{"compound": "Cu2IrO6", "space_group": "Pnnm", "method": "r²SCAN", "D(E_F) [per eV per atom]": 0.51}
{"compound": "AlFr₂O₁₂Te₃", "space_group": "R-3m, No. 166", "method": "r²SCAN", "E_form [eV atom⁻¹]": -1.5}
{"compound": "HfRhRuTi", "space_group": "F-43m, No. 216", "method": "r²SCAN", "spectral reflectance R(λ) at 450 nm [%]": 46, "spectral reflectance R(λ) at 550 nm [%]": 44, "spectral reflectance R(λ) at 633 nm [%]": 46, "spectral reflectance R(λ) at 650 nm [%]": 48}
{"compound": "NaBiSeS", "space_group": "R3m", "method": "HSE06", "calculated minimum direct energy gap [eV]": 2.06, "calculated energy gap including spin-orbit interaction [eV]": 1.26, "calculated minimum vertical band gap in the presence of SOC [eV]": 1.40}